DFT results

* tetragonal HfBrCl (#129): PET-OMat-S (machine-learned potential) mean atomic volume 22.6 Å3/atom
* trigonal HgCd5Se2Te4 (#156): PET-MAD-S 1.6 (machine-learned potential) (remark: without LO-TO splitting) top zone-centre optical mode 186 cm⁻¹
* CrNiSe2 (P-3m1), at 7.5 GPa: DFT-r2SCAN magnetic moment 0.50 μ_B/atom
* cubic Ta3HfC4 (#221), biaxially strained by +3% in the (111) plane: DFT-PBE density of states within about 0.2 eV of the Fermi energy 0.296 states/eV per atom, E_strain 36.15 meV/atom, mean in-plane stress (negative in compression) 16.29 GPa
* BiFe2AlO6 (R3): DFT (LDA) average electron effective mass 1.63 m_0
* double perovskite MoZnBa2O6, at 16 GPa: DFT-PBE mean atomic volume 12.5 Å3/atom
* AlB3N3P (Pmm2): r²SCAN+D3(BJ) (remark: doubtful: it includes the strain energy of another functional's geometry) heat of formation -0.32 eV/atom
* tetragonal Al5AgMoW (#123), biaxially strained by +3.6% in the (100) plane: DFT-r2SCAN density of states within about 0.2 eV of the Fermi energy 0.179 states/eV per atom, E_strain 26.89 meV/atom, mean in-plane stress (negative in compression) 7.312 GPa
* orthorhombic SnTiCa2O6 (#38): LAK (remark: doubtful: it includes the strain energy of another functional's geometry) heat of formation -2.92 eV/atom
* orthorhombic ordered W0.5Mo0.5Se3 (#65): PET-OMAD-S (machine-learned potential) (remark: without LO-TO splitting) top zone-centre optical mode 294 cm⁻¹
* B3 magnesium sulphide: GW (G₀W₀@PBE) theoretical smallest valence-to-conduction band gap at the same k-point 5.141 eV
* orthorhombic ordered LiCl0.5I0.5 (#38): DFT (LDA) theoretical smallest valence-to-conduction band gap at the same k-point 3.783 eV
* orthorhombic HfLaNO2 (#51): DFT-r2SCAN mean atomic volume 14.0 Å3/atom
* monoclinic Hf5As5O2 (#12): WC (remark: doubtful: it includes the strain energy of another functional's geometry) heat of formation -1.43 eV/atom
* orthorhombic AuNiSi2 (#31): DFT-PBE ρ 8.569 g/cc, mean nearest-neighbor separation 2.348 angstrom, cell parameter a 3.542 angstrom, b-axis lattice constant 5.874 angstrom, lattice constant c 5.808 angstrom, ⟨dNN⟩ (Ni site, 10-fold coordination) 2.701 angstrom
* triclinic Al2InSb3 (#1), ε_[001] = +4.5%, uniaxial: r²SCAN+D3(BJ)-ATM orientationally averaged effective hole mass (harmonic average) 0.141 m_0, E_strain 14.49 meV/atom, uniaxial stress (tension positive) 3.378 GPa
* orthorhombic Pb2SbVO6 (#25): SevenNet-0 (machine-learned potential) mean atomic volume 13.5 Å3/atom
* L11 PdPt (#166): DFT-r2SCAN mean atomic volume 15.1 Å3/atom
* monoclinic ordered Ta1.5Nb0.5O5 (#6): DFT (LDA) cell parameter a 5.622 angstrom, b-axis lattice constant 3.521 angstrom, lattice constant c 11.76 angstrom, ρ 5.676 g/cc, mean nearest-neighbor separation 1.847 angstrom, conventional unit cell angle β 90.03 deg
* monoclinic VNbTa2O10 (#6): DFT-r2SCAN orientationally averaged effective hole mass (harmonic average) 2.670 m_0
* InGa2P3 (Cm): DFT (LDA) orientationally averaged effective hole mass (harmonic average) 0.220 m_0
* MgSnN2 (P-6m2): PET-OMat-S (machine-learned potential) (remark: without LO-TO splitting) top zone-centre optical mode 554 cm⁻¹
* monoclinic Ni3PdGe2Si2 (#6), +2% (001) biaxial strain, out-of-plane dimension fixed: DFT-PBE density of states within about 0.2 eV of the Fermi energy 0.321 states/eV per atom, E_strain 10.35 meV/atom, mean in-plane stress (negative in compression) 5.875 GPa
* tetragonal CdPd2Gd5 (#140): PBE+U largest atomic spin magnetic moment 7.070 μ_B